First-principles data

Crystal	Case	Theory	Result
TiBr$_4$·CH$_3$C(O)OH adduct preceding gas-phase protolysis to Ti(CH$_3$C(O)O)Br$_3$ and HBr	singlet state	ωB97X-D3(BJ)	Ti-Br distance (bond that the reaction breaks) 2.41 Å; Ti-Br Mayer bond order (bond that the reaction breaks) 0.96; H-O distance (bond that the reaction breaks) 0.99 Å; H-O Mayer bond order (bond that the reaction breaks) 0.89; Ti-O distance (bond that the reaction forms) 2.14 Å; Ti-O Mayer bond order (bond that the reaction forms) 0.32
the transition state of the gas-phase ligand exchange BBr3 + TiCl4 → BBr2Cl + TiBrCl3	singlet path, step 2 of 2	ωB97X-D3(BJ)	Ti-Br distance (bond that the reaction forms) 2.43 Å; Ti-Br Mayer bond order (bond that the reaction forms) 0.90
bimolecular gas-phase exchange TiBr$_4$ + Ga(CH$_3$)$_3$ → Ti(CH$_3$)Br$_3$ + Ga(CH$_3$)$_2$Br	-	ωB97X-D3(BJ)	Ti-Br distance (reacting bond in the first reactant) 2.30 Å; Ti-Br Mayer bond order (reacting bond in the first reactant) 1.24; Hirshfeld charge on the Ti in the first reactant 0.30 e; Ga-C distance (reacting bond in the second reactant) 1.97 Å; Ga-C Mayer bond order (reacting bond in the second reactant) 1.03; Hirshfeld charge on the Ga in the second reactant 0.52 e